Relaxed structures from a DFT study of the reaction Ti(CH3)Cl3* + H* → Ti(CH3)Cl2* + HCl* on Al-terminated γ-TiAl(110) precovered with 8.8 H per nm²

They can include metastable forms and reference structures, such as a clean host or a free molecule. Learned potentials proposed many of the starting structures, and made any amorphous part.

A slab (Al48H12Ti36), relaxed in rev-vdW-DF2 with the first 48 atoms held:
96
Lattice="12.1905 0 0 -4.0635 11.2331 0 0 0 25" pbc="T T F"
Al 0 1.404 6
Al 4.064 1.404 6
Al 8.127 1.404 6
Al 0 4.212 6
Al 4.064 4.212 6
Al 8.127 4.212 6
Al 0 7.021 6
Al 4.064 7.021 6
Al 8.127 7.021 6
Al 0 9.829 6
Al 4.064 9.829 6
Al 8.127 9.829 6
Ti 2.032 0 7.404
Ti 6.095 0 7.404
Ti 10.159 0 7.404
Ti 2.032 2.808 7.404
Ti 6.095 2.808 7.404
Ti 10.159 2.808 7.404
Ti -2.032 5.617 7.404
Ti 2.032 5.617 7.404
Ti 6.095 5.617 7.404
Ti -2.032 8.425 7.404
Ti 2.032 8.425 7.404
Ti 6.095 8.425 7.404
Al 0 1.404 8.808
Al 4.064 1.404 8.808
Al 8.127 1.404 8.808
Al 0 4.212 8.808
Al 4.064 4.212 8.808
Al 8.127 4.212 8.808
Al 0 7.021 8.808
Al 4.064 7.021 8.808
Al 8.127 7.021 8.808
Al 0 9.829 8.808
Al 4.064 9.829 8.808
Al 8.127 9.829 8.808
Ti 2.032 0 10.212
Ti 6.095 0 10.212
Ti 10.159 0 10.212
Ti 2.032 2.808 10.212
Ti 6.095 2.808 10.212
Ti 10.159 2.808 10.212
Ti -2.032 5.617 10.212
Ti 2.032 5.617 10.212
Ti 6.095 5.617 10.212
Ti -2.032 8.425 10.212
Ti 2.032 8.425 10.212
Ti 6.095 8.425 10.212
Al 0.008 1.449 11.628
Al 4.071 1.366 11.611
Al 8.114 1.392 11.608
Al 4.092 4.201 11.595
Al 8.088 4.215 11.6
Al 4.087 7.027 11.585
Al 8.102 7.027 11.597
Al -0.02 9.79 11.637
Al 4.089 9.841 11.602
Al 8.117 9.856 11.606
Al 0.009 4.226 11.655
Al 0.004 7.011 11.655
Ti 6.084 2.755 13
Ti 6.042 5.67 13.036
Ti 2.03 11.136 13.03
Ti 10.217 0.053 13.067
Ti 2.158 2.814 13.089
Ti 10.044 2.847 13.071
Ti 2.201 5.615 13.098
Ti 10.053 5.625 13.069
Ti -2.184 8.43 13.097
Ti 2.182 8.372 13.074
Ti 6.109 8.474 13.066
Ti -2.086 11.225 13.086
Al -0.004 1.539 14.295
Al 0.011 4.254 14.292
Al 0 6.995 14.297
H 6.015 7.067 14.333
Al 0.013 9.717 14.303
Al 4.096 9.87 14.331
Al 4.22 1.312 14.366
H 2.364 1.382 14.362
Al 7.982 1.369 14.35
H 9.858 1.435 14.35
H 2.464 4.214 14.382
Al 4.285 4.174 14.379
Al 7.892 4.218 14.373
H 9.723 4.236 14.353
H -2.295 7.018 14.377
H 2.334 7.007 14.394
Al 8.034 7.021 14.358
H -2.29 9.84 14.388
H 2.153 9.77 14.352
H 6.182 9.876 14.36
Al 8.073 9.9 14.746
Al 4.149 7.043 14.751
H 8.047 9.879 16.349
H 4.189 7.038 16.354
